Computed values

[r2SCAN] Cu2ZnBr2I2 in P1: polycrystalline shear wave velocity = 1.531 km/s, θD from elastic constants = 166.8 K
[HSE06] TiGeO4 in I-4 (remark: doubtful: two programs disagree under PBEsol): polycrystalline shear wave velocity = 2.408 km/s
[PBEsol] BaLi2GeS4 in I-42m: polycrystalline shear wave velocity = 2.581 km/s, θD from elastic constants = 306.6 K
[PET-OMAD-S (machine-learned potential)] Li2HgSiSe4 in Aem2: polycrystalline shear wave velocity = 1.615 km/s, θD from elastic constants = 187.3 K
[r2SCAN] TaCu in P21/m, lattice parameters set to TaRh values: polycrystalline shear wave velocity = 1.738 km/s, θD from elastic constants = 232.6 K
[PBEsol] CaTaNbCo3 in I4/mmm: polycrystalline shear wave velocity = 2.350 km/s, θD from elastic constants = 314.0 K
[PET-OMat-S (machine-learned potential)] Ca2FeRu3Si2P2 in Ima2: polycrystalline shear wave velocity = 3.632 km/s, θD from elastic constants = 473.6 K
[PBEsol] EuCu2Al in R-3m: polycrystalline shear wave velocity = 2.226 km/s, θD from elastic constants = 276.3 K
[PET-OMat-S (machine-learned potential)] Cr6SnSi in P-3: polycrystalline shear wave velocity = 3.776 km/s, θD from elastic constants = 537.5 K
[PET-OMat-S (machine-learned potential)] KNaCu2S2 in Pmma, Cm chemical order, 57% hetero-pairs: polycrystalline shear wave velocity = 2.631 km/s, θD from elastic constants = 320.0 K
[PBEsol] Cs2NiF4 in I4/mmm: polycrystalline shear wave velocity = 1.760 km/s, θD from elastic constants = 223.3 K
[MACE-MPA-0 (machine-learned potential)] La6Co2Pd in P-31c: polycrystalline shear wave velocity = 1.205 km/s, θD from elastic constants = 125.4 K
[PET-OMat-S (machine-learned potential)] ScMo2AlIn3 in Cm: polycrystalline shear wave velocity = 2.829 km/s, θD from elastic constants = 348.3 K
[PBEsol] Sc2S2Se in Immm: polycrystalline shear wave velocity = 3.213 km/s, θD from elastic constants = 378.7 K
[PET-OMat-S (machine-learned potential)] Fe4Co4SiGe3 in P-1: polycrystalline shear wave velocity = 2.620 km/s, θD from elastic constants = 386.1 K
[PBEsol] NiPt5Cu4 in P4/mmm: polycrystalline shear wave velocity = 2.170 km/s, θD from elastic constants = 307.6 K
[optB88-vdW] B19 WIr: polycrystalline shear wave velocity = 2.986 km/s, θD from elastic constants = 399.0 K
[PET-OMAD-S (machine-learned potential)] Ag2CdGeS3Te in P1: polycrystalline shear wave velocity = 1.653 km/s, θD from elastic constants = 191.4 K
[PBEsol] Co4CuIn3 in P4/mmm: polycrystalline shear wave velocity = 2.324 km/s, θD from elastic constants = 325.0 K
[r2SCAN] ZnGa2SnN4 in Pm: polycrystalline shear wave velocity = 3.709 km/s, θD from elastic constants = 531.3 K
[PBEsol] FrAg2CuS2 in C2/m: polycrystalline shear wave velocity = 1.238 km/s, θD from elastic constants = 132.4 K
[PET-OMat-S (machine-learned potential)] Li2HgSiS2Se2 in Ama2: polycrystalline shear wave velocity = 1.956 km/s, θD from elastic constants = 227.8 K
[PBEsol] AlNiO3 in R3c, lattice parameters set to TiNiO3 values: polycrystalline shear wave velocity = 4.107 km/s, θD from elastic constants = 634.7 K
[PET-OMat-S (machine-learned potential)] BeHgZn3Se5 in C2, C2 chemical order, 50% hetero-pairs: polycrystalline shear wave velocity = 2.150 km/s, θD from elastic constants = 249.4 K